Within r²SCAN+rVV10, Bi3SbS6 (Pmc21, #26) is found to have an acceptor ionisation energy in the hydrogen-like model of 9.8 meV, an orbit radius of an acceptor-bound hole in the hydrogenic model of 13.4 Å, a hydrogenic donor binding energy of 2.5 meV, an orbit radius of a donor electron in the hydrogenic model of 54.5 Å and a static relative permittivity ε_r screening a point charge of 56.7.

Within r²SCAN+D4, AlTiTe3Cl (Pm) is found to have a crystal density of 4.45 g/cm3, an energy relative to the most stable decomposition products of 35 meV atom⁻¹ and a total DOS at the Fermi energy of 0.23 per eV per atom.

Li3Zn4GaAl2Si10S10 (Cm) was studied in r²SCAN+rVV10, where its E_form equals -0.79 eV atom⁻¹.

BaRh2Sb2 (C2/c, #15) was studied in r²SCAN+rVV10, where its orientationally averaged coefficient of linear thermal expansion α_L at 300 K from fully quasiharmonic r²SCAN calculations equals 10.9 10⁻⁶/K and its r²SCAN fraction of the positive part of CTE(300 K) compensated by modes with γ_i < 0 equals 0.00 %.

Within r²SCAN, the (0001) surface of In2Te (P-3m1) (remark: on (0001), next to In) is found to have an energy barrier for dissociating gaseous CO2 on the surface (r²SCAN) of 1.51 eV and a TS energy for CO2 bond scission calculated with the r2SCAN meta-GGA of 1.51 eV.

Mn6ZnB6 (Cmmm, #65) was studied in PBEsol, where its theoretical bandgap equals 0.00 eV.

K2PdSi5S12 (P4/nbm, #125) was studied in HSE06, where its theoretical bandgap equals 2.62 eV.

the InSbS4(001) surface (P2/m, #10) was studied in r²SCAN+rVV10, where its E_surf equals 0.15 J m-2.

the NaSr6O6F(3-2-12) surface (R-3, #148) was studied in PBEsol, where its E_surf equals 0.53 J m-2.

An interstitial hydrogen atom in Al2Ge5O13 (P-1, #2) was studied in the study of a defect in HSE06 (with r²SCAN+rVV10's lattice and size correction), where its H⁺ interstitial formation energy at the valence band edge with respect to gas-phase H2 (HSE06 hybrid functional) equals -2.37 eV.

Within r²SCAN+U, CsLiNi12Sb2O18 (Cm) is found to have a largest atom-resolved magnetic moment of 1.67 μ_B, a magnetisation μ_0M of 0.00 T and an energy of the lowest non-ferromagnetic order relative to the ferromagnetic state of -65 meV per magnetic atom.

Within r²SCAN+U, interstitial oxygen in La8Ni3CoO16 (Pmma, #51) is found to have a relaxation volume of one O interstitial of 8.8 Å^3, a change in the cell's net magnetic moment due to a single oxygen interstitial of 0.00 μ_B and a magnitude of the volume change on inserting one O atom of 8.8 Å^3.

the NaZr2Ta4Bi2(001) surface (I4/mmm, #139) was studied in r²SCAN (remark: on (001), next to Ta and Zr), where its r2SCAN final-state (FS) energy of H2 split into neighbouring adsorbates equals -0.03 eV.

Within r²SCAN+U, RbKNaFeF6 (F-43m, #216) is found to have a cell volume per atom of 14.7 A^3/atom.

Mn15Si17O48 (P1, #1) was studied in r²SCAN+U, where its modulus of rigidity equals 47 GPa and its Young modulus equals 120 GPa.

Within HSE06, LaSbN2 (Cc, #9) is found to have a theoretical bandgap of 1.67 eV.